Simulation summary

1. baddeleyite-type HfO₂, Sn at the Hf position complexed with S at the O position, charge -1, spin 1/2, on the O site with 3 Hf at a mean 2.08 Å, about C1 symmetry, nucleus: O with 2 Hf at 2.01 to 2.09 Å and 1 Sn at 2.04 Å, 2.04 Å from the atom with the most spin: HSE06 (remark: this charge is never the stable one) ¹⁷O A_iso -42.3 MHz, anisotropic part b of the ¹⁷O hyperfine interaction (A∥ = a_iso + 2b) -6.31 MHz, ¹⁷O NQCC -2.05 MHz, nuclear quadrupole coupling asymmetry η 0.63, local spin population from Voronoi analysis 0.041 electrons, l = 0 projected spin population in the atom's PAW sphere 0.005 electrons
2. corundum (Al₂O₃), Pt at the Al position, charge -2, spin 1/2, about C1 symmetry, nucleus: O with 3 Al at 1.79 to 1.88 Å and 1 Pt at 2.12 Å, 2.12 Å from the atom with the most spin: PBEsol on HSE06 geometries (remark: this charge is never the stable one) ¹⁷O A_iso -48.9 MHz, anisotropic part b of the ¹⁷O hyperfine interaction (A∥ = a_iso + 2b) -16.5 MHz, ¹⁷O NQCC 1.74 MHz, local spin population from Voronoi analysis 0.098 electrons
3. rutile GeO₂ in #136, Fe at the Ge position, charge -1, spin 5/2, about D2h symmetry, nucleus: O with 2 Ge at 1.84 to 1.85 Å and 1 Fe at 1.96 Å, 1.96 Å from the atom with the most spin, mean of 4 alike: PBEsol on HSE06 geometries ¹⁷O A_iso -13.1 MHz, anisotropic part b of the ¹⁷O hyperfine interaction (A∥ = a_iso + 2b) -2.24 MHz, local spin population from Voronoi analysis 0.141 electrons
4. ZrHfO₄ in #7, Cr at the Hf position, polar orthorhombic phase, Hf and Zr in alternate (001) planes, charge 0, spin 1, about C1 symmetry, nucleus: O with 1 Cr at 1.96 Å, 1 Hf at 2.03 Å and 1 Zr at 2.15 Å, 1.96 Å from the atom with the most spin: DD-PBE0 on HSE06 geometries ¹⁷O A_iso 2.06 MHz, anisotropic part b of the ¹⁷O hyperfine interaction (A∥ = a_iso + 2b) 2.57 MHz, ¹⁷O NQCC -3.28 MHz, local spin population from Voronoi analysis 0.015 electrons
5. monoclinic ZrO₂, N at the O position complexed with La at the Zr position, charge +1, spin 1/2, on the O site with 3 Zr at a mean 2.09 Å, about C1 symmetry, nucleus: O with 3 Zr at 2.08 to 2.17 Å, 2.62 Å from the atom with the most spin: DD-PBE0 on HSE06 geometries ¹⁷O A_iso -4.89 MHz, anisotropic part b of the ¹⁷O hyperfine interaction (A∥ = a_iso + 2b) -5.05 MHz, ¹⁷O NQCC 0.64 MHz, local spin population from Voronoi analysis 0.031 electrons